Calculated properties

According to optB88-vdW//r2SCAN+rVV10, the reaction MoCl5 → MoCl4* + Cl* at a full inhibitor layer of acetylacetone (enol) (bound by Hacac + OH* → C5H7O2* + H2O; 3.3 per nm²), less one molecule per cell, on amorphous HfO$_2$ with 6.7 OH per 100 Å² of surface (1.19 nm² cell) (remark: not checked against measurements; one patch of a glass that a learned potential made; other bonds change too) has a final-state energy with products adsorbed, relative to reactants at infinite separation of -1.78 eV. At the CCSD(T)//ωB97X-D3(BJ) level, dissociative electron capture by gaseous SbHCl$_2$ to give SbCl$_2$⁻ and atomic hydrogen (remark: not checked against measurements; a ground state's spin is unsure) shows a thermochemical reaction threshold ΔE(0 K) of 0.72 eV. According to ωB97M-V//ωB97X-D3(BJ), dissociative electron capture by gaseous HfCl$_2$Br$_2$ to give HfClBr$_2$⁻ and atomic chlorine (remark: not checked against measurements) has a thermochemical reaction threshold ΔE(0 K) of 3.84 eV. At the rev-vdW-DF2 level, cyclopentadienyl on NiAl(110) with mixed Al–Ni termination (1.64 nm² cell) (remark: not checked against measurements; lies above a mixture of thinner and denser layers in rev-vdW-DF2) shows an E$_{form}$ per adsorbate (mean, 3.7 nm⁻², reference states CH$_4$(g), H$_2$(g)) of 5.75 eV. According to r2SCAN-D4//ωB97X-D3(BJ), the gas-phase dissociation TaCl3(NMe2) → TaCl2(NMe2) + Cl (remark: not checked against measurements; a ground state's spin is unsure) has a BDE(0 K) of 4.68 eV. According to RPBE + defect scattering theory, a molybdenum self-interstitial (Mo$_\text{i}$) in Al$_5$Mo (R-3c, #167) (remark: not checked against measurements; a host atom left its site as it relaxed; may depend on the cell's size) has an isotropic average of the dilute-limit defect resistivity per at.% of 63.0 μΩ cm per at.%. At the r2SCAN+rVV10 with PBEsol's Born charges and ε∞ level, perovskite-type SrTiO$_3$ in which zirconium replaces 1 of the titanium atoms in 4 formula units ((001) film at +1% biaxial strain, space group P1, pseudocubic axes a ≤ b, single domain at 0 K and fixed strain) (remark: this method missed its lab check; for one orientation of the dopants; the cell is polar, so this may be a frozen ferroelectric's response; omits the quantum motion that keeps real SrTiO3 non-polar) shows an avg. static dielectric constant κ of 61.6, a static k value in the film thickness direction of 53.1, a static dielectric tensor component ε$_{aa}$ of 63.9, a b-axis static dielectric constant of 67.7 and a static dielectric tensor component ε$_{cc}$ of 53.1. At the r2SCAN+rVV10 level, In(NMe2)3 adsorbed on amorphous InGaZnO4 with 6.9 OH per nm² (coverage 0.86 per nm², intact) (remark: one small patch, and a learned potential made the glass; the surface is metastable, as it has a lower form) shows a minimum N-Ga distance between adsorbate N and surface Ga of 2.02 Å, a minimum In-O distance between adsorbate In and surface O of 2.09 Å, a shortest H···N hydrogen-bond distance (surface O-H donor) of 1.60 Å, a largest adsorption-induced change in In-N bond length of 0.183 Å and a largest adsorption-induced change in C-N bond length of 0.031 Å. At the optB88-vdW//rev-vdW-DF2 level, SiBr$_2$(ads) → SiBr(ads) + Br(ads) on Si-terminated tetragonal WSi$_2$(112) (remark: not checked against measurements) shows a reaction energy relative to isolated adsorbed species, without coadsorbate interactions of -0.29 eV. At the BEEF-vdW on rescaled rev-vdW-DF2 geometries level, one Cl atom filling a single Ni vacancy 3.3 Å beneath the Ni/Si-terminated (010) facet of NiSi (axes b < a < c) (remark: the same calculation in rev-vdW-DF2 missed its lab check on pure metals; metastable, as a structure with a displaced host atom lies lower) shows a formation energy of substitutional Cl on the Ni site, with μ_Cl from gas-phase HCl − ½ H$_2$ and μ_Ni from ferromagnetic bulk Ni of 5.11 eV and a segregation energy relative to the equivalent site 5.0 Å below the surface (negative if this site is favored) of -0.28 eV. At the RPBE//rev-vdW-DF2 level, HI adsorbed on Si-terminated TiSi(210) (axes b < c < a) (remark: the same calculation in rev-vdW-DF2 missed its lab check) shows an adsorption energy (negative values indicate binding) of -0.19 eV. According to r2SCAN on r2SCAN+rVV10 geometries, a free-standing (010) slab of monoclinic (P21/c) Hf$_{0.5}$Zr$_{0.5}$O$_2$ with 6 cation layers (Hf and Zr in alternate planes, with 1 HF taken up on each face per 27 Å² cell) (remark: not checked against measurements; sensitive to the arrangement of H) has a magnitude of the vacuum potential step across the slab of 0.00 eV.